Simulation summary

Within Boltzmann equation in PET-MAD, on a structure that the potential relaxed and DFT didn't, rhodium iridium sulfide (RhIrS3) (space group R-3) (temperature: 300) is found to have an off-diagonal fraction κ_OD/κ_L at 300 K (phonon Boltzmann transport, MLFF) of 1.93 %, a four-phonon scattering fraction for heat-carrying phonons at 300 K (BTE, MLIP) of 1.7 %, a mean free path above which phonons carry half of the heat at 300 K (Boltzmann transport, machine-learned potential) of 180.7 nm, an aa component of the lattice thermal conductivity tensor at 300 K (phonon Boltzmann equation, ML interatomic potential) of 15.54 W m⁻¹ K⁻¹, a lattice thermal conductivity along the b axis at 300 K from the Boltzmann transport equation with a machine-learning potential of 15.54 W m⁻¹ K⁻¹ and a c-axis κ_lat at 300 K from Boltzmann transport with a machine-learned force field of 15.94 W m⁻¹ K⁻¹.
Within r2SCAN meta-GGA, NaCu3HfTiO6 (space group P6322) is found to have a crystallographic density D_x of 5.89 g/cm³, a formation energy with respect to competing phases of 41 meV atom⁻¹ and an E_coh per atom of 5.60 eV per atom.
silver diphosphide (space group P21/c) (temperature: 600, bands: hse06, carriers: holes, doping: 19) was studied in perturbation theory (r2SCAN), where its AMSET input high-frequency relative permittivity equals 12.6.
Within r2SCAN+rVV10, Ti2Ta3 intermetallic (space group R-3m) is found to have a bulk modulus of 146 GPa.